compound & symmetry & system & functional & remark & D(E) averaged from about 0.4 eV below to about 0.4 eV above EF [states/eV per atom] \\
\hline
filled skutterudite LaRu4As12 & Im-3 & - & N12 & - & 0.444 \\
TiSe & Cmme & - & rev-vdW-DF2 & doubtful: it relaxed to a cell whose proportions differ from the given one's by over 8% & 0.714 \\
Ta2W2S7Te & P1 & neutral vacant S site (site 6 of 7), supercell of 24 atoms & r²SCAN+D3(BJ)-ATM & - & 0.321 \\
Sc2IrNi3 & R-3m & - & HSE06 & - & 0.605 \\
CuCo2Te4 & I41/amd & - & vdW-DF-cx & - & 0.490 \\
V6RhGa & Pm-3 & neutral vacant Rh site, supercell of 32 atoms & optB88-vdW & - & 1.219 \\
Ti2Ni2Sn & P42/mnm & neutral vacant Ti site (7-fold site), supercell of 40 atoms & PBEsol & - & 0.676 \\
Mg2Ga & P-62m & - & PBEsol & - & 0.337 \\
Cs2NbClI5 & I4mm & Te on the Cl site, sublattice concentration 1/4 & HSE06 & - & 0.287 \\
α-MoB2 & P6/mmm & - & revTPSS & - & 0.491 \\
MgAuCu2 & P4/mmm & - & r²SCAN+SOC & - & 0.308 \\
FeSi2 & P4/mmm & Pt substituting for Si, 12.5% Pt & HSE06 & doubtful: the average over energy may be far from the value at the Fermi level itself, and can even change the other way & 0.195 \\